First-principles data

* Bi1 F4 Li1 (I4_1/a), oxygen at the fluorine position, 1 in 16: SevenNet-0 (machine-learned potential) substitution energy 3.24 eV
* TaNb2Rh3 (P4/mmm), V substituting for Ta, 1 in 4: HSE06 hybrid DFT substitution energy 0.25 eV
* B2 Rh3 Y1 (P6/mmm), chlorine at the boron position, 1 in 12: r2SCAN meta-GGA substitution energy 1.71 eV
* Al1 Ca1 Cu2 S4 (I-42m), gallium at the aluminum position, 1 in 4: HSE06 hybrid DFT (remark: doubtful: it includes the strain energy of another functional's geometry) substitution energy 1.03 eV
* trirutile zinc tantalate, chromium at the zinc position, 1 in 4: r2SCAN meta-GGA substitution energy -0.46 eV
* Au2Cu (I4/mmm), Hg substituting for Au, 1 in 18: OFR2 (remark: doubtful: it includes the strain energy of another functional's geometry) substitution energy 0.28 eV
* Nb4O5 (P42/nmc), La substituting for Nb, 1 in 16: DFT (PBEsol) substitution energy 0.34 eV
* distorted perovskite strontium hafnium sulfide, potassium at the strontium position, 1 in 8: r2SCAN+rVV10 (remark: doubtful) substitution energy 3.74 eV
* Al1 Ca2 Ga3 Ir4 (P-4m2), indium at the gallium position (4-fold site), 1 in 12: r2SCAN meta-GGA substitution energy 0.79 eV
* C6 Hf4 Nb1 Ti1 (P3m1), zirconium at the hafnium position (site 1 of 4), 1 in 16: DFT (PBEsol) substitution energy 0.19 eV
* Ni6 Pd1 (I4/mmm), gold at the palladium position, 1 in 5: r2SCAN+rVV10 (remark: doubtful: it includes the strain energy of another functional's geometry) substitution energy 0.34 eV
* Ir1 Nb4 Pd3 Si4 (Pm), aluminum at the silicon position (site 4 of 4), 1 in 8: optB88-vdW (remark: doubtful: it includes the strain energy of another functional's geometry) substitution energy 0.27 eV
* Fe2 Nb8 Pd1 Sb4 (C2), hafnium at the niobium position, 1 in 16: optB88-vdW (remark: doubtful: it includes the strain energy of another functional's geometry) substitution energy -0.54 eV
* F6 Ge1 Hg1 (R-3), zinc at the mercury position, 1 in 4: DFT (PBEsol) substitution energy -2.43 eV
* Ag2 Cu3 In1 (P3m1), zinc at the silver position (site 3 of 4), 1 in 16: DFT (PBEsol) substitution energy -0.25 eV
* Hf3ZrS7Te (P3m1), As substituting for S (site 4 of 7), 1 in 28: SevenNet-l3i5 (machine-learned potential) (remark: doubtful: it includes the strain energy of another functional's geometry) substitution energy 2.29 eV